DFT results

We ran SevenNet-l3i5 (machine-learned potential) on NbVCo3Cu3 (P-4m2) and found that its minimum optical phonon frequency ω_min at the Γ point (imaginary modes negative) is 72.16 cm-1.
We ran MACE-MPA-0+D3(BJ) (machine-learned potential) on InAl2Sb3 (P3m1) and found that its minimum optical phonon frequency ω_min at the Γ point (imaginary modes negative) is 36.34 cm-1.
When HgCdSeTe (P3m1) is calculated with PW91+U, the minimum optical phonon frequency ω_min at the Γ point (imaginary modes negative) is 24.09 cm-1.
When Al4P3As (Cm) is calculated with MACE-MPA-0 (machine-learned potential), the minimum optical phonon frequency ω_min at the Γ point (imaginary modes negative) is 96.96 cm-1.
We ran r2SCAN on NbN (P63/mmc) (on the lattice of HfN) and found that its minimum optical phonon frequency ω_min at the Γ point (imaginary modes negative) is 109.6 cm-1.
We ran PBE on NiSi3P4 (I-42m) (at 6 GPa) and found that its minimum optical phonon frequency ω_min at the Γ point (imaginary modes negative) is 123.2 cm-1.
When an isolated sheet of FeBrCl is calculated with PBEsol, the minimum optical phonon frequency ω_min at the Γ point (imaginary modes negative) is -37.15 cm-1.
We ran LDA on SnBi2Se2Te2 (R3m) and found that its minimum optical phonon frequency ω_min at the Γ point (imaginary modes negative) is 38.21 cm-1.